Calculations on the reaction O-BCl2* + N2H4 → O-BCl(NHNH2)* + HCl (co-reactant's ligand exchange; following O-H* + BCl3 → O-BCl2* + HCl; the grafted B is bonded to one O of the surface) on α-cristobalite SiO₂(101) slab with 4.9 single Si–OH groups per square nanometer of surface (in-plane supercell area of 1.63 nm²) with HSE06-D3(BJ)//r2SCAN+rVV10 (remark: r2SCAN+rVV10 missed its lab check on barriers; the saddle covers only part of the step) yield a forward barrier from the adsorbed state of 0.95 eV, a ΔE‡ relative to separated reactants of -0.81 eV and an overall barrier height including desorption, max(Ej − Ei) over all states i and later states j of 1.37 eV.